Calculated properties

Crystal  System  Functional  Remark  Result
cyclo[CH$_{2}$CH$_{2}$CH$_{2}$CH$_{2}$CH$_{2}$CH$_{2}$]* → cyclo[CH$_{2}$CH$_{2}$CH$_{2}$CH$_{2}$CH$_{2}$CH]* + H* on Ru(10$\bar{1}$5)  -  RPBE//rev-vdW-DF2  the reactant is unbound in this method, so this means little  transition-state energy relative to the adsorbed reactant 0.75 eV
surface reaction CH$_{2}$CH_ads → C$_{2}$H$_{2}$_ads + H_ads on single-crystal Mo(110)  -  r²SCAN+rVV10//rev-vdW-DF2  the same calculation in rev-vdW-DF2 missed its lab check; the saddle is mainly another motion than the bond's breaking  transition-state energy relative to the adsorbed reactant 0.03 eV
reaction Mo((CH3)3CN)2(N(CH3)2)2* → Mo((CH3)3CN)2(CH3NCH2)(N(CH3)2)* + H* on Si-terminated hexagonal MoSi2(10-11)  -  rev-vdW-DF2  this method missed its lab check; further bonds break past the saddle  transition-state energy relative to the adsorbed reactant 1.11 eV; energy of the activated complex relative to the reactant in the gas phase -1.24 eV
reaction chain-C6* → CCCCC* + C* on Al/Ir-terminated IrAl(110)  chain-C6: a chain of bare carbon atoms  RPBE//rev-vdW-DF2  -  transition-state energy relative to the adsorbed reactant 2.02 eV
reaction Mo((CH3)3CN)2* → Mo((CH3)3CN)* + (CH3)3CN* on Si-terminated Mo3Si(110)  -  RPBE//rev-vdW-DF2  -  transition-state energy relative to the adsorbed reactant 1.51 eV
PF$_{3}$* ⟶ PF$_{2}$* + F* at the Si-terminated (011) facet of RhSi (MnP structure type, lattice constants b < a < c)  -  rev-vdW-DF2  this method missed its lab check  transition-state energy relative to the adsorbed reactant 0.46 eV; energy of the activated complex relative to the reactant in the gas phase -0.71 eV
CH$_{3}$CH(CH$_{3}$)N_ads → CH$_{3}$C(CH$_{3}$)N_ads + H_ads on silicon-terminated CoSi$_{2}$(111)  -  RPBE//rev-vdW-DF2  -  transition-state energy relative to the adsorbed reactant 0.59 eV
the reaction CH2* → CH* + H* on Mo/N-terminated β-Mo2N(001)  -  rev-vdW-DF2  this method missed its lab check  transition-state energy relative to the adsorbed reactant 0.08 eV
SiBrCl(a) → SiBr(a) + Cl(a) on the Si-terminated (111) face of TiSi$_{2}$, Strukturbericht C54  -  rev-vdW-DF2  this method missed its lab check; the saddle has no imaginary mode on a rigid slab; the surface itself rearranges  transition-state energy relative to the adsorbed reactant 0.49 eV
the reaction Ti(CH3CH(CH3)O)2* → Ti(CH3CH(CH3)O)* + CH3CH(CH3)O* on Al-terminated γ-TiAl(110)  -  rev-vdW-DF2  this method missed its lab check  transition-state energy relative to the adsorbed reactant 1.28 eV
the reaction Ir(C2H4)* → Ir* + C2H4* on Ir(111)  -  rev-vdW-DF2  this method missed its lab check  transition-state energy relative to the adsorbed reactant 1.09 eV
reaction Ru(dmbd)(CO)2* → Ru(CO)2* + dmbd* on Ru/Si-terminated CsCl-type RuSi(110)  dmbd: 2,3-dimethylbutadiene  optB88-vdW//rev-vdW-DF2  the same calculation in rev-vdW-DF2 missed its lab check; the saddle has no imaginary mode on a rigid slab  transition-state energy relative to the adsorbed reactant 1.07 eV